BEEF-vdW predicts that RbSnH2 (C2, monoclinic) (on the lattice of RbGeH2) has a calculated lowest direct band-gap energy E_dir of 1.973 eV.

PBEsol gives PtIn2 (Fm-3m) (+2.4% biaxial strain in the (111) plane, other dimensions held) a lowest optical phonon frequency at Γ (imaginary shown as negative) of 119.0 1/cm.